bare Mo(110), band of the symmetric Mo-F stretch of F bonded to three Mo (one mode per cell) at the reacting site before the step F* + H* → HF (earlier: HF dissociates at a bond to H), 1.1 nm² cell by rev-vdW-DF2 (remark: not checked against measurements) -> infrared intensity (per cell, field normal to the surface) 2.9 km/mol
Si(100)-(2×1) with two H atoms per dimer, one at each end, surface Si atom (bonded to H and 2 Si, and to Cl of the adsorbate; level with the adsorbate-free surface's top heavy atom) beside reacted GeCl4 (split into Cl3Ge (on Si) and Cl (on Si)), coverage 0.85 × 10¹⁴ cm⁻² by r2SCAN+rVV10 (remark: other products may be lower) -> bond length Si-H 1.49 Å, shortest bond length Si-Si 2.33 Å, longest bond length Si-Si 2.36 Å, bond length Si-Cl (to the adsorbate) 2.08 Å
gas-phase dissociative electron attachment e⁻ + GaMe2(OCH2CF3) → GaMe(OCH2CF3)⁻ + CH3 by B2GP-PLYP-D3(BJ)//ωB97X-D3(BJ) (remark: not checked against measurements) -> thermochemical threshold energy at 0 K 1.39 eV
B-Ta₂O₅, vanadium replacing tantalum by G0W0 from r2SCAN + r2SCAN relaxation energies (remark: less sure for a partly filled d or f shell; the host's gap is unsure; not converged with the cell's size; not checked against measurements) -> transition level above valence band (0/-1) 2.64 eV
a 2-atom Ir cluster on bare wurtzite ZnO(10-10), lowest form found, unreacted with the surface by rev-vdW-DF2 (remark: the same calculation in r2SCAN+rVV10 missed its lab check; rests on an intact structure that is metastable against reacting with the surface) -> binding energy per atom against isolated adatoms (positive if bound) 1.30 eV, energy to detach one atom as an isolated adatom 2.59 eV, energy per atom relative to the bulk metal 3.54 eV, binding energy per atom against free atoms (positive if bound) 4.16 eV
A15 Nb₃Te, r2SCAN lattice parameters and atomic positions by HSE -> mean Fermi velocity 6.28 ×10⁵ m/s
Si0.5Ge0.5(100)-(2×1), with one Cl on each dimer atom, reaction SiH2Cl2 → SiH2Cl* + Cl* (opening one of the surface's Si-Ge bonds), 1.22 nm² cell, gas at 10 Pa by transition-state theory on ωB97M-V//r2SCAN+rVV10 (remark: r2SCAN+rVV10 missed its lab check on sticking probabilities; a lower path may exist; one random arrangement of the alloy; with estimated vibrations) -> log10 of the rate constant of the reaction from the adsorbed state in s⁻¹ (250 °C) -11.1
low-density a-InGaZnO₄ model with ρ = 5.24 g·cm⁻³, O atom (bonded to 2 In and 2 Zn; to 2 In, 1 Ga and 1 Zn without the defect; 3.61 Å from the defect) at an O vacancy (charge 0; the missing O was bonded to 2 Ga and 1 Zn; nearest metals Zn at 1.5 Å, Ga at 1.5 Å, Ga at 2.6 Å, In at 3.3 Å and In at 3.8 Å) by HSE06 on r2SCAN geometries (remark: such values missed their lab check; a learned potential made the glass; includes a lasting rearrangement of the glass) -> quadrupole coupling C_Q of ¹⁷O 3.15 MHz